{"compound": "Ti-Ta-Fe-Co compound TiTaFeCo", "space_group": "F-43m", "method": "r2SCAN", "density of states N(E) averaged over approximately EF ± 0.4 eV [states/eV per atom]": 0.607, "near-EF spin polarization [%]": 62.43, "maximum local spin moment [μ_B]": 1.444}
{"compound": "Pt7In", "space_group": "Fm-3m", "system": "Sn substituting for In, 1 in 4", "method": "HSE12", "density of states N(E) averaged over approximately EF ± 0.4 eV [states/eV per atom]": 0.721}
{"compound": "tantalum niobium tungsten sulfide TaNb2WS8", "space_group": "P-6m2", "system": "neutral vacancy on the tantalum sublattice (V(Ta)), 48-atom simulation cell", "method": "HSE06+D3(BJ)", "density of states N(E) averaged over approximately EF ± 0.4 eV [states/eV per atom]": 0.424}
{"compound": "gadolinium tin oxide GdSnO", "space_group": "P4/nmm", "method": "HSE06", "remark": "doubtful", "density of states N(E) averaged over approximately EF ± 0.4 eV [states/eV per atom]": 0.183}
{"compound": "T′-CuLa2O4", "system": "lithium atom occupying a copper lattice site (Li(Cu)), substituted fraction x = 1/5", "method": "r2SCAN", "remark": "doubtful: the average over energy may be far from the value at the Fermi level itself, and can even change the other way", "density of states N(E) averaged over approximately EF ± 0.4 eV [states/eV per atom]": 0.223}
{"compound": "InV4C2Sb", "space_group": "P-6m2", "system": "zinc atom occupying an indium lattice site (Zn(In)), substituted fraction x = 1/4", "method": "PBEsol", "density of states N(E) averaged over approximately EF ± 0.4 eV [states/eV per atom]": 0.767}
{"compound": "Ta-Zn-Al compound Ta2Zn3Al3", "space_group": "Pmmm", "system": "silver atom occupying a zinc lattice site (Ag(Zn)) (next to 4 Al, 4 Ta and 4 Zn), substituted fraction x = 1/12", "method": "r2SCAN", "density of states N(E) averaged over approximately EF ± 0.4 eV [states/eV per atom]": 0.275}
{"compound": "NbSn4S6Se4", "space_group": "P3m1", "system": "P substituting for Se (site 3 of 4), 1 in 12", "method": "r2SCAN", "density of states N(E) averaged over approximately EF ± 0.4 eV [states/eV per atom]": 0.257}
{"compound": "Ir-Cu-Al compound IrCuAl6", "space_group": "P4/mmm", "system": "neutral vacancy on the aluminum sublattice (V(Al)) (next to 8 Al and 4 Cu), 32-atom simulation cell", "method": "HSE06", "density of states N(E) averaged over approximately EF ± 0.4 eV [states/eV per atom]": 0.342}
{"compound": "titanium nitride Ti4N", "space_group": "Pm-3m", "method": "PBEsol", "density of states N(E) averaged over approximately EF ± 0.4 eV [states/eV per atom]": 0.978}
{"compound": "W-Cr-Mn compound WCrMn4", "space_group": "F-43m", "method": "SOGGA11", "density of states N(E) averaged over approximately EF ± 0.4 eV [states/eV per atom]": 1.535}
{"compound": "AgTeF6", "space_group": "Fm-3m", "system": "neutral vacancy on the fluorine sublattice (V(F)), 32-atom simulation cell", "method": "r2SCAN-L", "density of states N(E) averaged over approximately EF ± 0.4 eV [states/eV per atom]": 0.159}
{"compound": "HfSeTe", "space_group": "C2/m", "system": "S substituting for Se, 1 in 12", "method": "TM", "density of states N(E) averaged over approximately EF ± 0.4 eV [states/eV per atom]": 0.151}
{"compound": "ordered Sr0.75Ca0.25Al2", "space_group": "Cm", "system": "europium atom occupying a strontium lattice site (Eu(Sr)) (next to 12 Al, 1 Ca and 3 Sr), substituted fraction x = 1/9", "method": "HSE06", "density of states N(E) averaged over approximately EF ± 0.4 eV [states/eV per atom]": 0.425, "near-EF spin polarization [%]": 0.87, "total spin moment ms of the cell [μ_B]": 7.208, "maximum local spin moment [μ_B]": 7.022}
{"compound": "full-Heusler SnCo2Mn", "system": "niobium atom occupying a tin lattice site (Nb(Sn)), substituted fraction x = 1/8", "method": "PBEsol", "density of states N(E) averaged over approximately EF ± 0.4 eV [states/eV per atom]": 0.420, "near-EF spin polarization [%]": 50.06, "total spin moment ms of the cell [μ_B]": 41, "maximum local spin moment [μ_B]": 3.340}
{"compound": "Hf-Ni-Zn compound HfNiZn11", "space_group": "P-1", "method": "PBEsol+U", "density of states N(E) averaged over approximately EF ± 0.4 eV [states/eV per atom]": 0.314}